{"formula": "tetragonal Pt₂CuZn", "sg": "I4/mmm", "xc": "HSE06", "density of states within about 0.4 eV of the Fermi energy [states/eV per atom]": 0.266}
{"formula": "monoclinic In₂Al₄N₃P₃", "sg": "Cm", "case": "selenium incorporated on the phosphorus sublattice (next to 2 Al and 2 In), 16.7% Se", "xc": "r2SCAN+D4", "density of states within about 0.4 eV of the Fermi energy [states/eV per atom]": 0.134}
{"formula": "Nb4Mo3Ir", "sg": "Pmmm", "xc": "BLYP", "density of states within about 0.4 eV of the Fermi energy [states/eV per atom]": 0.649}
{"formula": "Pt5S5Se4Te", "sg": "P3m1", "case": "neutral Se vacancy (site 4 of 4), 45-atom cell", "xc": "GFN1-xTB (tight binding)", "density of states within about 0.4 eV of the Fermi energy [states/eV per atom]": 0.312}
{"formula": "tetragonal Y₂FeIr₄P₃", "sg": "P4̄m2", "case": "nickel incorporated on the iron sublattice, 1 in 4", "xc": "PBEsol", "density of states within about 0.4 eV of the Fermi energy [states/eV per atom]": 0.388, "degree of spin polarisation around EF [%]": 4.52, "M_tot per cell [μB]": 7.689, "maximum atom-resolved spin moment [μB]": 2.342}
{"formula": "hexagonal VW₅N₆", "sg": "P6̄m2", "case": "carbon incorporated on the nitrogen sublattice (site 1 of 3), 1 in 24", "xc": "HSE03", "density of states within about 0.4 eV of the Fermi energy [states/eV per atom]": 0.421}
{"formula": "IrGe4", "sg": "P3121", "case": "Pt substituting for Ir, 1 in 6", "xc": "HSE06", "density of states within about 0.4 eV of the Fermi energy [states/eV per atom]": 0.161}
{"formula": "tetragonal Sr₂IrPt₃Ga₄", "sg": "P4̄m2", "case": "neutral gallium-on-platinum antisite defect (4-fold site), 30-atom cell", "xc": "r2SCAN", "density of states within about 0.4 eV of the Fermi energy [states/eV per atom]": 0.443}
{"formula": "orthorhombic PdAg₂", "sg": "Pnma", "case": "neutral silver vacancy (site 1 of 2), 36-atom cell", "xc": "HSE06", "density of states within about 0.4 eV of the Fermi energy [states/eV per atom]": 0.257}
{"formula": "orthorhombic Co₃Ni₅", "sg": "Pmm2", "xc": "optPBE-vdW", "density of states within about 0.4 eV of the Fermi energy [states/eV per atom]": 1.265, "degree of spin polarisation around EF [%]": -65.66, "maximum atom-resolved spin moment [μB]": 1.675}
{"formula": "triclinic Ta₂AgF₁₂", "sg": "P1̄", "xc": "SOGGA", "density of states within about 0.4 eV of the Fermi energy [states/eV per atom]": 0.215}
{"formula": "cubic Au₄GeSb₃", "sg": "Pm3̄m", "case": "nickel incorporated on the gold sublattice (next to 6 Sb), 1 in 16", "xc": "r2SCAN+rVV10", "density of states within about 0.4 eV of the Fermi energy [states/eV per atom]": 0.396}
{"formula": "monoclinic BaPtAuBiSb", "sg": "P2₁/m", "xc": "r2SCAN", "density of states within about 0.4 eV of the Fermi energy [states/eV per atom]": 0.337}
{"formula": "tetragonal CaLaY₂Ru", "sg": "P4/mmm", "case": "neutral calcium-on-lanthanum antisite defect, 30-atom cell", "xc": "HSE06", "density of states within about 0.4 eV of the Fermi energy [states/eV per atom]": 0.753}
{"formula": "TaW2B4", "sg": "Immm", "xc": "r2SCAN+SOC", "density of states within about 0.4 eV of the Fermi energy [states/eV per atom]": 0.306}
{"formula": "orthorhombic LaFe₂PN", "sg": "Cmcm", "xc": "HISS", "density of states within about 0.4 eV of the Fermi energy [states/eV per atom]": 0.339}
{"formula": "HfMnAu4", "sg": "P4/mmm", "case": "W substituting for Hf, 1 in 4", "xc": "r2SCAN", "density of states within about 0.4 eV of the Fermi energy [states/eV per atom]": 0.343, "degree of spin polarisation around EF [%]": 10.19, "M_tot per cell [μB]": 18.72, "maximum atom-resolved spin moment [μB]": 4.325}
{"formula": "Sc8Se3S3", "sg": "C2/m", "xc": "r2SCAN", "density of states within about 0.4 eV of the Fermi energy [states/eV per atom]": 0.546, "enthalpy of mixing ΔH_mix from the Cmmm end members Sc₄S₃ and Sc₄Se₃ [meV per atom]": 16.85}
{"formula": "tetragonal MoNiAu₂", "sg": "P4mm", "case": "silver incorporated on the gold sublattice (next to 8 Au and 4 Mo), 1 in 16", "xc": "PBEsol", "remark": "doubtful: the cells may differ in a second way, such as a distortion that only some of them made, so their differences needn't come from the stated change", "density of states within about 0.4 eV of the Fermi energy [states/eV per atom]": 0.673}
{"formula": "rhombohedral Y₂Ga₃Al₃", "sg": "R3̄m", "xc": "HSE06", "density of states within about 0.4 eV of the Fermi energy [states/eV per atom]": 0.295}
{"formula": "Hf4Co7Ge3Si3", "sg": "R3m", "case": "neutral Co vacancy (6-fold site), 34-atom cell", "xc": "r2SCAN", "density of states within about 0.4 eV of the Fermi energy [states/eV per atom]": 0.424}
{"formula": "rhombohedral IrNi₂AgO₆", "sg": "R3", "case": "cobalt incorporated on the nickel sublattice (3-fold site), 25% Co", "xc": "PBEsol", "density of states within about 0.4 eV of the Fermi energy [states/eV per atom]": 0.728, "degree of spin polarisation around EF [%]": -13.96, "M_tot per cell [μB]": 2.974, "maximum atom-resolved spin moment [μB]": 2.108}
{"formula": "orthorhombic Ta₃NbC₄", "sg": "Fmm2", "xc": "HSE06", "density of states within about 0.4 eV of the Fermi energy [states/eV per atom]": 0.616}
{"formula": "cubic Pd₇In", "sg": "Fm3̄m", "case": "mercury incorporated on the indium sublattice, 1 in 4", "xc": "r2SCAN", "density of states within about 0.4 eV of the Fermi energy [states/eV per atom]": 1.168}